Computed values

At the HSE level, a (110) slab of Ag2In3Sn2 intermetallic (C2/m) (8.4 Å thin film) (remark: doubtful) shows a density of states within about 0.2 eV of the Fermi energy of 0.312 states/eV per atom.
At the HSE level, the neutral Vac_{Pb} defect (site 1 of 5) in SnPb5S5Te (Cm) (36-atom supercell) shows a calculated widest gap in the density of states around E_F of 1.540 eV and a calculated energy separation between the highest filled and lowest empty states of 1.540 eV.
According to GGA-PBEsol, the neutral O_{i} defect in palladium copper germanide (Pd6Cu2Ge) (P-62m) (27-atom supercell) has a density of states within about 0.4 eV of the Fermi energy of 0.646 states/eV per atom.
At the r²SCAN level, rhombohedral Sb (R-3m) (remark: doubtful: the k-mesh, or the interpolation on it, may be too coarse) shows a density of states within about 0.4 eV of the Fermi energy of 0.131 states/eV per atom.
At the GGA-PBEsol level, the (100) surface of ZrNb2VN4 (Imm2) (7.4 Å film) shows an E_vac − E_F of 3.8 eV.
At the PET-MAD-S 1.6 (machine-learned potential) level, Pt2AgGa2 intermetallic (P4/mbm) shows a bulk elastic modulus of 140 GPa.
At the rVV10 level, scandium selenide (Sc2Se3) (R-3m) (remark: without LO-TO splitting) shows a maximum zone-center phonon frequency (no LO-TO splitting) of 280 cm^-1.
According to r²SCAN, the Hf_{Ta} defect (next to 12 Co, 3 Ta and 1 Ti) in TiTa2NbCo8 intermetallic (Cm) (sublattice concentration 1/6) has a density of states within about 0.4 eV of the Fermi energy of 1.074 states/eV per atom, a spin polarisation near the Fermi level of 1.57 % and a largest atomic spin magnetic moment of 1.544 μB.
According to HSE12, indium lead bromide (In2PbBr6) (R3) has a calculated widest gap in the density of states around E_F of 3.317 eV and a calculated energy separation between the highest filled and lowest empty states of 3.317 eV.
At the PET-OMAD-S (machine-learned potential) level, the neutral Vac_{Ag} defect in silver bismuth antimonide (Ag4BiSb) (F-43m) (24-atom cell, chemical potentials of the pure elements) shows a formation energy E_f of 0.6 eV.
At the r²SCAN+SOC level, a (100) slab of PdAg8 intermetallic (I4/mmm) (8.6 Å thin film) shows a density of states within about 0.2 eV of the Fermi energy of 0.317 states/eV per atom.
According to r²SCAN, SnPb3S2Se2 (C2/m) has a calculated band-gap energy of 0.3 eV.
According to GGA-PBEsol, the (110) surface of MgPt2Al (P4/mmm) (8.2 Å film) has a surface formation energy of 1.6 J m⁻².
According to PET-OMat-S (machine-learned potential), sodium dysprosium selenide (NaDySe2) (R-3m) has a volume of 26 Å^3/atom.
According to r²SCAN, the Zn_{Tl} defect (4-fold site) in tetragonal TlS (I4/mcm) (sublattice concentration 1/16) has a cell length a of 7.771 Å, a unit cell dimension c of 6.841 Å, an avg. dopant–NN distance (4 neighbors) of 2.395 Å and a relative variation of the volume per atom of -3.337 %.
According to r²SCAN, the neutral P_{In} defect in InPO4 (I-4) (30-atom supercell) has an average displacement of first-nearest-neighbor atoms away from the defect site of -0.142 Å and a maximum host-atom displacement of 1.527 Å.
At the GGA-PBEsol level, a (110)-oriented film of Pd2InAl intermetallic (thickness ~9 Å, Ga replacing the outermost Al atoms) shows an E_vac − E_F of 4.6 eV.
According to DSH, yttrium scandium oxide (Y3ScO6) (R-3) has a calculated widest gap in the density of states around E_F of 7.380 eV and a calculated energy separation between the highest filled and lowest empty states of 7.380 eV.
At the r²SCAN level, the Sn_{Mo} defect in hafnium zirconium molybdenum nitride (HfZrMoN3) (P6_3mc) (sublattice concentration 1/8) shows a cell length a of 3.073 Å, a unit cell dimension c of 16.58 Å, an avg. dopant–NN distance (6 neighbors) of 2.253 Å and a relative variation of the volume per atom of 1.213 %.
According to r²SCAN, the Si_{Al} defect in strontium aluminum phosphide (SrAl2P2) (P6_3/mmc) (sublattice concentration 1/12) (remark: doubtful) has a total spin magnetic moment of the cell of 0.251 μB and a largest atomic spin magnetic moment of 0.023 μB.
According to HSE, the (10-11) surface of UBi2O6 (P-3m1) (9.5 Å film) has a surface formation energy of 0.1 J m⁻².
According to HSE, the neutral S_{Se} defect in PbK2SSe (P-1) (30-atom supercell) has a maximum host-atom displacement of 0.117 Å.
At the HSE level, the (010) surface of InAl3P2As2 (Cm) (4.0 Å film) shows a calculated smallest valence-to-conduction band gap at the same k-point of 2.880 eV.
According to r²SCAN, a neutral La vacancy in La2NiIn10 (I4/mmm) (26-atom cell) (remark: doubtful) has a density of states within about 0.4 eV of the Fermi energy of 0.305 states/eV per atom.
According to GGA-PBEsol, MgTiAu4 intermetallic (P4/mmm) has a single-crystal elastic constant C33 of 230.1 GPa, a single-crystal elastic constant C44 of 64.98 GPa and a Poisson's ratio (Hill) of 0.408.
According to GGA-PBEsol, Br substituting for Se (site 2 of 3) in ZnIn2SSe3 (P1) (1 in 15) has a substitution energy E_sub of 0.7 eV.
According to GGA-PBEsol, MgHfZn2 intermetallic (Fm-3m) (remark: without LO-TO splitting) has a maximum zone-center phonon frequency (no LO-TO splitting) of 256 cm^-1.
According to PET-MAD-S 1.6 (machine-learned potential), a (311) slab of Cu3Au-type Pt3Ti (3.5 Å thin film) has a surface formation energy of 2.3 J m⁻².
At the HSE level, the neutral Vac_{O} defect (3-fold site) in potassium hafnium oxide (K4Hf5O12) (P-3m1) (42-atom supercell) shows a calculated widest gap in the density of states around E_F of 2.060 eV and a calculated energy separation between the highest filled and lowest empty states of 1.953 eV.
According to r²SCAN, CsRbPdSe2 (Imm2) has a calculated band-gap energy of 1.1 eV.
According to r²SCAN, the Bi_{S} defect in Ag3AsS4 (I-42m) (sublattice concentration 1/32) has a calculated widest gap in the density of states around E_F of 0.293 eV and a calculated energy separation between the highest filled and lowest empty states of 0.293 eV.
According to SOGGA, As substituting for Ge in Mn2CoGe (P4/mmm) (1 in 8) has a density of states within about 0.4 eV of the Fermi energy of 0.896 states/eV per atom, a spin polarisation near the Fermi level of -11.02 %, a total spin magnetic moment of the cell of 40.34 μB and a largest atomic spin magnetic moment of 2.191 μB.